Simulation summary

formula	symmetry	system	theory	theoretical band-gap energy [eV]	lab value
YTiPt$_6$	P4/mmm	+3.38% [110]/[001] shear strain	HSE06	0.00	-
C20H28Br2O4	P21/c	at 2 GPa	HSE06+D3	4.88	-
Sc$_2$IrCo	P4/mmm	P4/mmm-ordered, unlike-pair fraction 33%	PBEsol	0.00	-
TiWMoCo	Imm2	keeping the TiNbMoCo lattice	vdW-DF-cx	0.00	-
Sn$_4$S$_3$Te	Cmmm	-	r2SCAN	0.00	-
lead(II) tellurite (PbTeO$_3$)	P2$_1$/c	-	PBEsol	2.70	-
krypton (Kr)	P6$_3$/mmc	P = 1.5 GPa	rVV10	6.92	Kr (solid) at ambient pressure: band gap 11.6 eV (direct)
RbBeAs	P6$_3$/mmc	-	r2SCAN	1.09	-
Ca2Ni2Al	Immm	-	PBEsol	0.00	-
ZrSnSe$_2$Te$_2$	P2/m	keeping the TiSnSe$_2$Te$_2$ lattice	PBEsol+SOC	0.00	-
C$_{14}$H$_{24}$Si$_2$	C2/m	P = 1 GPa	LDA	4.51	-
Rb$_3$Cs$_3$Cd$_6$AsP$_5$	P31m	uniaxially strained by -0.75% along [1$\bar{1}$00]	revPBE0	1.52	-